Simulation summary

Within ωB97M-V/C-PCM//B3LYP-D4, the acid hydrolysis of the Si–C bond in Si(OH)3-CH2SiH3 (a cluster model of SiC or SiCO) by H3O⁺ in aqueous solution (3 further explicit waters, etchant at 1 mol/L, dissociative path) (remark: this method missed its lab check; no saddle was found, so a constrained structure stands in for it; probably too high, as the hydronium must stay beside the bond) is found to have a free energy ΔG at 25 °C of transition state 4 (formation of the Si-O bond) relative to the free reactants of 119.6 kJ mol⁻¹.

the Si(OH)F2-H + CH3CO3H reaction (Si–H oxidation, aqueous) (3 further explicit waters, etchant at 1 mol/L, multistep oxidation) was studied in PBE0-D3(BJ)/SMD//B3LYP-D4 (remark: this method missed its lab check), where its Gibbs energy of the fourth transition state relative to the separated reactants (H-O forms, Si-H breaks and O-O breaks, 25 °C) equals 72.6 kJ/mol and its Gibbs free energy change from the separated reactants to the product complex at 25 °C equals -436.5 kJ mol⁻¹.

Within ωB97M-V/SMD//B3LYP-D4, the Si-O bond-breaking step in the etching of borosilicate glass by aqueous F⁻ (cluster model SiF3-OB(OH)2) (3 further explicit waters, etchant at 1 mol/L, associative path) (remark: this method missed its lab check) is found to have a Gibbs free energy of the fourth transition state (Si-O bond cleavage) relative to the separated reactants at 25 °C of -21.1 kJ mol⁻¹ and a Gibbs free energy change from the separated reactants to the product complex at 25 °C of -41.5 kJ mol⁻¹.

the aqueous cleavage of the Si-N bond of Si(OSiH3)2(OH)-NHSiH3 (a cluster model of silicon oxynitride) by F⁻ (3 further explicit waters, etchant at 1 mol/L, associative path) was studied in ωB97M-V/SMD//B3LYP-D4 (remark: this method missed its lab check; in ωB97M-V/SMD it lies below a neighboring minimum, so is no barrier from that side), where its Gibbs free energy of the fourth transition state (Si-N bond cleavage) relative to the separated reactants at 25 °C equals 37.4 kJ mol⁻¹.

Within LC-ωPBE-D3(BJ)/SMD//B3LYP-D4, the aqueous cleavage of the Si-O bond of SiF3-OSi(CH3)3 (a cluster model of a silylated oxide or low-k film) by OH⁻ (3 further explicit waters, etchant at 1 mol/L, associative path) (remark: this method missed its lab check; in ωB97M-V/SMD it lies below a neighboring minimum, so is no barrier from that side) is found to have a Gibbs free energy of the fourth transition state (Si-O bond cleavage) relative to the separated reactants at 25 °C of -10.1 kJ mol⁻¹.

the cleavage of the Si–O bond by aqueous F⁻ in the Si(OH)F2-OSiH3 cluster model of SiO2 (3 further explicit waters, etchant at 1 mol/L, associative path) was studied in PBE0-D3(BJ)/SMD//B3LYP-D4 (remark: this method missed its lab check), where its Gibbs free energy of the fourth transition state (Si-O bond cleavage) relative to the separated reactants at 25 °C equals 44.2 kJ mol⁻¹ and its Gibbs free energy change from the separated reactants to the product complex at 25 °C equals -3.7 kJ mol⁻¹.

aqueous hydrolysis of the silicon–nitrogen bond by H2O in silicon nitride modeled as the SiF3-NHSiH3 cluster (3 further explicit waters, in pure water, associative path) was studied in PBE0-D3(BJ)/SMD//B3LYP-D4 (remark: this method missed its lab check; no saddle was found, so a constrained structure stands in for it), where its Gibbs free energy of the fourth transition state (Si-N bond cleavage) relative to the separated reactants at 25 °C equals -5.2 kJ mol⁻¹.

the attack of H2SO4(aq) that breaks the Si–N bond of Si(NH2)3-NHSiH3 (a cluster representing silicon nitride) (3 further explicit waters, etchant at 1 mol/L, its parts already together, associative path) was studied in ωB97M-V/SMD//B3LYP-D4 (remark: this method missed its lab check), where its free energy ΔG at 25 °C of transition state 4 (formation of the Si-O bond) relative to the free reactants equals -72.5 kJ mol⁻¹, its ΔG_IM4 relative to the sum of the isolated reactants (adduct, T = 25 °C) equals -129.5 kJ mol⁻¹, its free-energy difference at 25 °C (fifth intermediate, an adduct, minus separated reactants) equals -74.4 kJ mol⁻¹, its free energy of the sixth intermediate, an adduct, with respect to the isolated reactants at 25 °C equals -91.7 kJ mol⁻¹, its Gibbs energy of the seventh transition state relative to the separated reactants (Si-N breaks, 25 °C) equals -74.5 kJ/mol and its Gibbs free energy change from the separated reactants to the product complex at 25 °C equals -119.4 kJ mol⁻¹.

Within PBE0-D3(BJ)/SMD//B3LYP-D4, the breaking of the Si-N bond by HF2⁻(aq) in SiN_x modeled as the cluster Si(NH2)(OH)2-N(SiH3)2 (3 further explicit waters, etchant at 1 mol/L, associative path) (remark: this method missed its lab check) is found to have a Gibbs free energy of the fourth transition state (Si-N bond cleavage) relative to the separated reactants at 25 °C of 44.5 kJ mol⁻¹ and a Gibbs free energy change from the separated reactants to the product complex at 25 °C of -42.4 kJ mol⁻¹.

Within ωB97M-V/C-PCM//B3LYP-D4, the cleavage of the B–N bond by aqueous F⁻ in the B(OH)2-NHSiH3 cluster model of SiBN (3 further explicit waters, etchant at 1 mol/L, associative path) (remark: this method missed its lab check) is found to have a Gibbs free energy of the fourth transition state (B-N bond cleavage) relative to the separated reactants at 25 °C of 69.9 kJ mol⁻¹ and a Gibbs free energy change from the separated reactants to the product complex at 25 °C of 6.1 kJ mol⁻¹.

Within ωB97M-V/C-PCM//B3LYP-D4, the aqueous cleavage of the Si-N bond of Si(NH2)2(OH)-NHSiH3 (a cluster model of silicon nitride) by H2O2 (keeping its O-O bond) (3 further explicit waters, etchant at 1 mol/L, associative path) (remark: this method missed its lab check) is found to have a Gibbs free energy of the fourth transition state (Si-N bond cleavage) relative to the separated reactants at 25 °C of 40.0 kJ mol⁻¹ and a Gibbs free energy change from the separated reactants to the product complex at 25 °C of -32.8 kJ mol⁻¹.

the aqueous cleavage of the Si-N bond of Si(OH)3-NHSiH3 (a cluster model of silicon nitride) by HO2⁻ (keeping its O-O bond) (3 further explicit waters, etchant at 1 mol/L, associative path) was studied in DLPNO-CCSD(T)/CBS//B3LYP-D4 plus ωB97M-V/SMD solvation (remark: this method missed its lab check; in ωB97M-V/SMD it lies below a neighboring minimum, so is no barrier from that side), where its Gibbs free energy of the fourth transition state (Si-N bond cleavage) relative to the separated reactants at 25 °C equals 19.8 kJ mol⁻¹.

Within ωB97M-V/SMD//B3LYP-D4, the aqueous cleavage of the Sn-O bond of Sn(CH3)(OH)2-OSn(OH)2CH3 (a cluster model of a tin-oxo resist) by oxalic acid (3 further explicit waters, etchant at 1 mol/L, a path on which the metal first binds the new group) (remark: this method missed its lab check; includes the metal's uptake of water; the metal may hold too few waters; forms with a further bridge, which can be much lower, were left out) is found to have a Gibbs free energy of the fourth transition state (Sn-O bond cleavage) relative to the separated reactants at 25 °C of -38.3 kJ mol⁻¹ and a Gibbs free energy change from the separated reactants to the product complex at 25 °C of -51.1 kJ mol⁻¹.

Within ωB97M-V/C-PCM//B3LYP-D4, the aqueous cleavage of the Si-N bond of Si(NH2)2(OH)-NHSiH3 (a cluster model of silicon nitride) by water (helped by acetic acid) (3 further explicit waters, etchant at 1 mol/L, associative path) (remark: this method missed its lab check) is found to have a free energy ΔG at 25 °C of transition state 4 (formation of the Si-O bond) relative to the free reactants of 5.2 kJ mol⁻¹, a ΔG_IM4 relative to the sum of the isolated reactants (adduct, T = 25 °C) of 0.1 kJ mol⁻¹, a free-energy difference at 25 °C (fifth intermediate, an adduct, minus separated reactants) of -6.8 kJ mol⁻¹, a Gibbs energy of the sixth transition state relative to the separated reactants (2 H transfers, 25 °C) of 16.3 kJ/mol, a free energy of the sixth intermediate, an adduct, with respect to the isolated reactants at 25 °C of -24.7 kJ mol⁻¹ and a Gibbs energy of the seventh transition state relative to the separated reactants (Si-N breaks, 25 °C) of -9.6 kJ/mol.

the H3PO4-assisted SiF3-NHSiH3 + H2O reaction (aqueous Si–N cleavage, silicon nitride cluster model) (3 further explicit waters, etchant at 1 mol/L, associative path) was studied in ωB97M-V/C-PCM//B3LYP-D4 (remark: this method missed its lab check; in ωB97M-V/SMD it lies below a neighboring minimum, so is no barrier from that side), where its Gibbs free energy of the fourth transition state (H transfer) relative to the separated reactants at 25 °C equals -28.6 kJ mol⁻¹.

Within r²SCAN-D4/SMD//B3LYP-D4, the aqueous wet-etch step in which two HF together break the Mo-O bond of the MoO3 model MoO2(OH)-OMoO2OH (3 further explicit waters, etchant at 1 mol/L, its parts already together, a path on which the metal first binds the new group) (remark: this method missed its lab check; in ωB97M-V/SMD it lies below a neighboring minimum, so is no barrier from that side; includes the metal's uptake of water; the metal may hold too few waters; forms with a further bridge, which can be much lower, were left out) is found to have a Gibbs free energy of the fourth transition state (Mo-O bond cleavage) relative to the separated reactants at 25 °C of -3.1 kJ mol⁻¹.